Cd4S3Se (P3m1) (-1.5% biaxial strain in the (0001) plane, other dimensions held) was studied in optB88-vdW, where its electron effective mass equals 0.10 electron masses.